DFT results

According to SG4, BeMg<sub>3</sub>S<sub>2</sub>Te<sub>2</sub> (No. 160) has an elastic Debye temperature of 253.9 K.
At the PET-OMat-S (machine-learned potential) level, FeIrZn<sub>4</sub> (No. 12) shows an elastic Debye temperature of 312.4 K.